Computed values

* initially bare Si(100), with buckled dimers (p(2×2)), after adsorbing 5.1 F per nm², reaction F(g) → F(surface), 1.18 nm² cell: rev-vdW-DF2//r2SCAN+rVV10 (remark: r2SCAN+rVV10 missed its lab check on metals) mean differential reaction energy over the range from zero to this coverage -5.77 eV